Calculated properties

A surface Al atom (bonded to 3 N, and to F of the adsorbate; 0.1 Å below the adsorbate-free surface's top heavy atom) beside reacted hexafluoroacetylacetone (enol) (split into C5H2F5O2 (on Al and N) and F (on Al)) on clean (101̄0) surface of AlN (at a coverage of 1.08/nm²) was studied in r²SCAN ΔSCF on r²SCAN+rVV10 geometries (remark: its lab check passed, but had no case like this; its calibration, in a metal, may not carry over; other products may be lower), where its Al 2p3/2 BE (vs. E_vac of the adsorbate-free surface, one-point calibration to experiment) equals 78.43 eV. Within HSE06 ΔSCF on r²SCAN+rVV10 geometries, a surface Al atom (bonded to 5 O, and to O of the adsorbate; 0.2 Å below the adsorbate-free surface's top heavy atom) beside intact adsorbed MeOH on clean α-Al₂O₃(11̄02) (at a coverage of 0.82/nm²) (remark: its calibration, in a metal, may not carry over) is found to have an Al 2p3/2 BE (vs. E_vac of the adsorbate-free surface, one-point calibration to experiment) of 79.19 eV. A surface Al atom (bonded to 6 Al, and to O of the adsorbate; 0.3 Å above the adsorbate-free surface's top heavy atom) beside the adsorbed product of the step Cu(acac)2 → Cu(acac)* + acac* on adsorbate-free Al (111) facet (at a coverage of 0.91/nm²) was studied in r²SCAN ΔSCF on r²SCAN+rVV10 geometries (remark: its lab check passed, but had no case like this; the product may have lower forms), where its BE(Al 2p3/2) relative to the Fermi edge with single-line experimental calibration equals 73.25 eV, its ΔBE(Al 2p3/2) vs. the substrate peak equals 0.60 eV, its initial-state part of BE(Al 2p3/2) − BE(substrate Al 2p3/2) equals 0.50 eV and its Al 2p3/2 XPS shift due to final-state effects, measured from the substrate's own peak equals 0.10 eV.